Computed values

crystal & space group & system & method & remark & result & measured \\
\hline
tantalum disilicide & I4/mmm, No. 139 & - & DFT (r2SCAN) & - & crystal density 9.035 g/cm^3; average distance from each atom to its closest neighbor 2.675 Å; length of lattice vector a 3.269 Å; length of lattice vector c 8.155 Å; avg. distance from Ta to its 10 NNs 2.692 Å & TaSi2 (P6222): density 9.14 g/cm³ (given as specific gravity) \\
Ni2AlB2 & Cmmm, No. 65 & - & r2SCAN-L & - & density of states within about 0.4 eV of the Fermi energy 0.255 states/eV per atom & - \\
CaUSi4 & Pmma & 2 + 2 superlattice & DFT (PBEsol) & not the ground state & crystal density 5.927 g/cm^3; average distance from each atom to its closest neighbor 2.538 Å; length of lattice vector a 3.913 Å; b lattice parameter 3.988 Å; length of lattice vector c 14.02 Å; avg. distance from U to its 12 NNs 3.022 Å & - \\
Rb2Pt3S4 & Fmmm, No. 69 & - & optB88-vdW & - & effective mass of electrons 0.86 m_e & - \\